Calculated properties

non-crystalline Ni3Si (melt-quenched, begun with parallel moments, atoms at rest) was studied in PBEsol + Kubo-Greenwood (remark: this method missed its lab check on glasses; one sample is partly crystalline; a learned potential made the glass), where its channel-resolved ρ0, spin parallel to the initial moments equals 180 μΩ cm and its residual resistivity of one spin channel alone, spin antiparallel to the starting moments equals 180 μΩ cm.

Within HSE06-D3(BJ)//r2SCAN+rVV10, the etch step (*Ge)GeH2F → *GeF + GeH2(g) (GeH2 leaving) on H/Ge(111) at a coverage of one H on every top-layer Ge atom (1.25 nm² cell) (remark: r2SCAN+rVV10 missed its lab check on desorption) is found to have an energy change on reaction to the separated products of 2.47 eV.

the gas-phase dissociative ionization e⁻ + InMe2(nBu) → InMe(nBu)⁺ + CH3 + 2 e⁻ was studied in CCSD(T)//ωB97X-D3(BJ) (remark: not checked against measurements), where its thermochemical reaction threshold ΔE(0 K) equals 8.29 eV.

The complex formed by a Ga-on-Al substitution and a Ge-on-Al substitution in wurtzite AlN (P6_3mc) (charge 0, spin 1/2, about Cs symmetry, nucleus: Al with 4 N at 1.86 to 1.90 Å, 3.16 Å from the atom with the most spin, mean of 2 alike) was studied in hybrid DFT (HSE06) (remark: this charge is never the stable one; rough, as it's sensitive to the k-mesh; the isotropic part lacks core polarization), where its ²⁷Al isotropic hyperfine coupling constant equals 13.3 MHz and its ²⁷Al anisotropic hyperfine constant b (A∥ = a + 2b) equals 1.38 MHz.

Within DFT-PBEsol, an isolated Ag adatom on Cu(110) under 1.5% biaxial tensile strain (remark: the same calculation in r2SCAN+rVV10 missed its lab check on metal adatoms) is found to have an adsorption energy relative to the free atom (negative = bound) of -3.064 eV.

The reaction C2H5* + H* → C2H6(g) (recombinative desorption) at two bonded surface atoms (Ga-C2H5 and As-H) on otherwise clean A-face GaAs(111) in the 2×2 reconstruction (1.66 nm² cell) was studied in transition-state theory on r2SCAN+rVV10 (remark: this method missed its lab check on barriers; a higher saddle may lie on the way), where its log k (base 10, s⁻¹), 400 °C equals 2.8, its log k (base 10, s⁻¹), 550 °C equals 4.7 and its log k (base 10, s⁻¹), 700 °C equals 6.0.

Er on Si's site in diamond cubic Si (Fd-3m) was studied in r2SCAN with HSE06 band edges (remark: not converged with the cell's size; a charge may not be stable; unreliable, as a larger cell changes the relaxation energy greatly; this method missed its lab check on levels), where its lattice reorganization energy λ (h⁺ capture, initial q = -1) equals 0.23 eV.

An ordered monolayer of the phosphonic acid C6H7O3P (R-PO(OH)2 → RPO3H* + ½ H2, R = phenyl) on pristine RuAl(110) (3.99 molecules per nm², 2 per cell) was studied in r2SCAN+rVV10 on rev-vdW-DF2 geometries (remark: not checked against measurements; r2SCAN+rVV10's magnetism here may be an artefact), where its SAM formation energy per molecule vs the unfunctionalized surface and gas-phase precursor (negative if exothermic) equals -2.42 eV and its bare-surface work function Φ0 equals 4.81 eV.

Within hybrid DFT (HSE06), the complex formed by a Si-on-C antisite and the O interstitial in 4H-SiC (4H polytype, charge -1, spin 1/2, on the hexagonal site of C, about Cs symmetry, nucleus: C with 4 Si at 1.86 to 1.89 Å, 3.28 Å from the atom with the most spin) (remark: this charge is never the stable one) is found to have a ¹³C hyperfine tensor eigenvalue with the smallest absolute value of 24.7 MHz, an intermediate-magnitude principal value of the ¹³C hyperfine tensor of 25.2 MHz, a ¹³C hyperfine tensor eigenvalue with the largest absolute value of 39.0 MHz and a part of the ¹³C hyperfine constant a_iso due to core-electron spin polarization of -4.48 MHz.

the transition state of the gas-phase insertion MoHCp(CO)3 + SiCl2 → Mo(SiHCl2)Cp(CO)3 (singlet path) was studied in ωB97X-D3(BJ), where its Mo-H distance (breaking bond) equals 1.90 Å, its Mayer bond order (MBO) of the Mo–H bond being broken equals 0.33, its length of the forming Mo–Si bond equals 2.73 Å, its Mayer bond index for the forming Mo-Si bond equals 0.54, its length of the forming Si–H bond equals 1.59 Å and its Mayer bond index for the forming Si-H bond equals 0.59.

Within DFT (r2SCAN), Hf diffusion via vacancies in NbB2 (P6/mmm) (on Nb's site, paired with a vacancy of Nb) is found to have a Bader charge on Hf at the saddle point of 1.64 e, a Hf magnetic moment at the saddle point of 0 μ_B, a relaxation volume ΔV_rel at the transition state of 3.7 Å^3, a shortest Hf-B interatomic distance at the saddle point of 2.17 Å and a shortest Hf-Nb interatomic distance at the saddle point of 2.78 Å.

the third transition state in the aqueous cleavage of the Si-N bond of SiF3-N(SiH3)2 (a cluster model of silicon nitride) by HF2⁻ (2 further explicit waters, etchant at 1 mol/L, associative path; at this point: 2 H transfers) was studied in B3LYP-D4/C-PCM, where its Si–N distance to the leaving group equals 1.851 Å and its magnitude of the imaginary vibrational frequency equals 103 cm-1.

Within optB86b-vdW on r2SCAN geometries, Ta diffusion via vacancies in AlIr (Pm-3m) (on Ir's site, paired with a vacancy of Ir) (remark: not checked against measurements; an upper bound; activation energies built on it missed their lab check) is found to have an Em (3D) of 4.43 eV and a peak energy of the highest impurity–vacancy exchange step, measured from the most strongly bound impurity–vacancy pair of 2.87 eV.

Within rev-vdW-DF2, the reaction AlH3(N(CH3)3)* → AlH3* + N(CH3)3* on Al/Ni-terminated NiAl(110) precovered with 3.2 PF3 per nm² (0.94 nm² cell) (remark: this method missed its lab check on clean surfaces' barriers; no saddle was found on the path) is found to have a proposed-path barrier height above the adsorbed initial state of 1.00 eV and an E_max(proposed path) − E(gas-phase reactant) of -1.07 eV.

The complex formed by an Y-on-Hf substitution and the H interstitial in baddeleyite-type HfO2 (charge +1, spin 1/2, about C1 symmetry, nucleus: Hf with 7 O at 2.04 to 2.23 Å, 2.14 Å from the atom with the most spin) was studied in hybrid DFT (HSE06) (remark: the isotropic part lacks core polarization), where its ¹⁷⁷Hf isotropic hyperfine parameter a_iso equals -18.2 MHz and its axial part (A∥ − A_iso)/2 of the ¹⁷⁷Hf hyperfine tensor equals -0.77 MHz.

A free-standing 1.94 nm thick (100) film of IrSi (Pnma) (21 atomic layers, both faces Si-terminated and cut 1.00 Å above the next Ir layer, 300 K, current along [010]) was studied in PBEsol on rescaled r2SCAN geometries (remark: not checked against measurements), where its ballistic conductance per unit width equals 15.8 G₀/nm, its ballistic conductance per unit cross-sectional area equals 0.631 ×10¹⁵ S/m², its (G_bal/A)/(G_bal/A)_bulk equals 0.911 and its conductivity relative to bulk at the same constant relaxation time equals 0.764.

The K interstitial in 3C-GaP (with the pure elements as reservoirs) was studied in rev-vdW-DF2 with HSE06 band edges (remark: a lower state may be missing; not checked against measurements), where its ΔHf (EF = E_VBM + Eg/2) equals 3.46 eV and its favoured charge state with the Fermi energy at the middle of the band gap equals 1 e.

the dissociation of MoBr4* into MoBr3* and Br* on the Si-terminated (112) surface of tetragonal MoSi2 precovered with 16.9 Si/nm² (1.24 nm² cell) was studied in harmonic transition-state theory on r2SCAN+rVV10//rev-vdW-DF2 (remark: the same calculation in rev-vdW-DF2 missed its lab check on clean surfaces' barriers; the surface itself rearranges; the layer rearranges into a lower form than its reference; an adsorbed state may be short-lived; the layer has a lower arrangement that the search missed; the saddle has no imaginary mode on a rigid slab; counts from the reactant's rearranged layer; may be too fast, as any rise to the separated fragments isn't counted), where its 200 °C forward rate constant, log10(k/s⁻¹) equals 10.8, its 300 °C forward rate constant, log10(k/s⁻¹) equals 11.2 and its 400 °C forward rate constant, log10(k/s⁻¹) equals 11.4.

Within RPBE, Ti substituting for Ru at the RuAl(110)/Ta-terminated WC-type TaN(0001) coincidence interface (one solute atom per 1.51 nm², matched at 6:10 surface cells, rotated by 24.7°, TaN strained by 1.6% and -0.5%) (remark: not checked against measurements; an idealized interface, with no sites tried inside the TaN) is found to have an impurity segregation energy at the most favourable site with respect to a substitutional lattice site in bulk RuAl (negative = exothermic) of 0.03 eV.

Within RPBE ΔSCF on r2SCAN+rVV10 geometries, a Br atom (bonded to Ti of the surface) of adsorbed atomic Br on clean TiN(100) surface (coverage 0.86 per nm²) (remark: its lab check passed, but had no case like this) is found to have a BE(Br 3d5/2) relative to the Fermi edge with single-line experimental calibration of 68.54 eV.

The reaction Ge-Se + HBr → Ge-Br + H-Se of one molecule with one Ge-Se bond in glassy GeSe2 (at one 2.5 Å bond picked for a low transition state, with the attacked Ge bonded to 3 Se, and the leaving Se to 2 Ge at an angle of 93° to the bond) was studied in r2SCAN on r2SCAN+rVV10 geometries (remark: the same calculation in r2SCAN+rVV10 missed its lab check on reaction energies; a learned potential made the glass), where its reaction energy ΔE referenced to the isolated molecule and the bare glass, negative if favorable equals 0.14 eV.

Within HSE06 (partly with r2SCAN force constants) + T-matrix and Boltzmann transport, the Al interstitial in tetragonal GeO2 (charge +3, no free-carrier scattering, 1e20 defects/cm³) (remark: the same calculation in r2SCAN missed its lab check on dopants that give free carriers; the defect's scattering is probably a little low) is found to have a 300 K lattice thermal conductivity k⊥c of 24.6 W/mK and a lattice thermal conductivity along the c axis at 300 K of 46.1 W/mK.

Within DFT (r2SCAN), Br at a vacancy trap on the Si sublattice of Ni2Si (Pnma) (Br next to 10 Ni) is found to have a partial charge on bromine from Bader analysis of -0.40 e and a Br Bader volume of 15.4 Å^3.

Within DD-r2SCAN, interstitial F in CaF2 (Fm-3m) (net spin 0 μB at charge +1 and 1 μB at charge 0) (remark: the spin is unsure; may be a broken-symmetry spin state; such values missed their lab check) is found to have an Eem^vert (e⁻ capture, initial q = +1) of 6.51 eV and an optical ionization energy (vertical) for hole detrapping from charge +1 of 6.25 eV.

An ordered monolayer of the sulfonic acid C12H26O3S (R-SO3H → RSO3* + ½ H2, R = dodecyl) on bare Ir(111) substrate (4.49 molecules per nm², 2 per cell) was studied in r2SCAN+rVV10 on rev-vdW-DF2 geometries (remark: not checked against measurements; a thicker slab probably binds a little more strongly), where its SAM formation energy per molecule vs the unfunctionalized surface and gas-phase precursor (negative if exothermic) equals -2.14 eV.

Within transition-state theory on HSE06-D3(BJ)//r2SCAN+rVV10, the ligand transfer F* + Hacac → acac* + HF, which hands acac to a top Ba atom (originally bonded to 7 F) on BaF2 surface with (111) orientation (1.48 nm² cell) (remark: r2SCAN+rVV10 missed its lab check on barriers; a lower path may exist; the products lie above the transition state) is found to have a log10 of the reaction rate per free site (s⁻¹) from the gas at 1 Torr and 150 °C of 0.8, a log10 of the reaction rate per free site (s⁻¹) from the gas at 1 Torr and 250 °C of 0.8, a log10 of the reaction rate per free site (s⁻¹) from the gas at 1 Torr and 350 °C of 0.9, a log10 of the unimolecular rate constant in s⁻¹ at 150 °C, adsorbed state to transition state of 3.7, a log10 of the unimolecular rate constant in s⁻¹ at 250 °C, adsorbed state to transition state of 5.6 and a log10 of the unimolecular rate constant in s⁻¹ at 350 °C, adsorbed state to transition state of 6.9.

Within rev-vdW-DF2//r2SCAN+rVV10, the etch step (*CH2)2(*O)SiF + H(g) → (*CH2)2SiF• + *OH (H• breaking the Si-O back bond, from the O side; CH2 in place of two of the site's O neighbours) on α-cristobalite SiO2(101) with 4.9 single silanols per nm² (1.63 nm² cell) (remark: r2SCAN+rVV10 missed its lab check on barriers; a lower path may exist; semilocal DFT tends to lower or remove radicals' barriers) is found to have an activation energy from the adsorbed state of 1.39 eV, an E(TS) − E(separated reactants) of 1.29 eV and an Ea (reverse) of 0.42 eV.

A recoiling B atom in BN (hexagonal BN structure, bonded to 3 N, 192-atom cell at 0 K, at r2SCAN+rVV10's lattice, kicked along [0.82 0.18 -1 0.92], 69° from pointing at a bonded neighbour, on a line that passes 0.7 Å from the B atom 4.3 Å ahead, one trajectory after a recoil of 35.7 eV) was studied in r2SCAN molecular dynamics, where its number of boron vacancies remaining equals 1, its number of nitrogen vacancies remaining equals 0.00, its number of surviving interstitials, off-site atoms and antisites equals 2, its number of replacement atoms (excluding antisites) equals 0.00 and its distance between the initial and final positions of the primary knock-on atom (PKA) equals 5.5 Å.

Within ωB97M-V//r2SCAN+rVV10, the reaction Al* + 3 F* + 2 HNMe2(g) → Al vacancy + AlF(NMe2)2(g) + 2 HF(g) at a top Al atom (originally bonded to 6 F) on sixfold-coordinated site on the α-AlF3 (01-12) surface (1.92 nm² cell) (remark: r2SCAN+rVV10 missed its lab check on which materials etch) is found to have an energy change of the overall reaction per etched atom of 7.48 eV.

A C atom (bonded to 3 H and C) of intact adsorbed EtSH on pristine β-Si3N4(10-10) (coverage 0.76 per nm²) was studied in r2SCAN ΔSCF on r2SCAN+rVV10 geometries (remark: its lab check passed, but had no case like this), where its EB(C 1s) (adsorbate-free surface E_vac = 0, calibrated to one experimental line) equals 291.13 eV.

An O vacancy (charge 0; 1.0 Å into the amorphous SiO2 from the SiO2/HfO2 interface nearest the channel's upper face; nearest its centre are Si at 1.4 Å, Hf at 2.2 Å and O at 2.5 Å) in a stack of (110) silicon with HfO2 over an interlayer of SiO2 was studied in PBEsol on HSE06 geometries (remark: atoms' shifts narrowly missed their lab check; one small model of the interface), where its defect-induced initial-state Si 2p CLS of a single atom at 1.4 Å from the centre of the defect equals -0.62 eV, its defect-induced initial-state Hf 4f CLS of a single atom at 2.2 Å from the centre of the defect equals -0.10 eV, its initial-state O 1s core-level shift (CLS) in binding energy due to the defect for a single atom at 2.5 Å from its centre (lower in value of 2 inequivalent sites there) equals -0.28 eV, its defect-induced initial-state O 1s binding-energy shift for one atom 2.5 Å from the defect center (higher-valued of 2 site types at that distance) equals 0.16 eV, its defect-induced initial-state Hf 4f CLS of a single atom at 2.5 Å from the centre of the defect equals -0.10 eV and its initial-state O 1s core-level shift (CLS) in binding energy due to the defect for a single atom at 2.6 Å from its centre (lower in value of 2 inequivalent sites there) equals -0.34 eV.

A Cl atom (bonded to Si; accepting an H bond from O) of intact adsorbed Si(nPr)Cl3 on hydroxylated monoclinic ZrO2(-111), with 4.5 bridging OH per nm² (coverage 0.75 per nm²) was studied in r2SCAN ΔSCF on r2SCAN+rVV10 geometries (remark: its lab check passed, but had no case like this; partly dissociated, with a bond stretched by over 18%; at best metastable, as a reacted form is lower; a bond of the surface opens), where its EB(Cl 2p3/2) (adsorbate-free surface E_vac = 0, calibrated to one experimental line) equals 203.04 eV.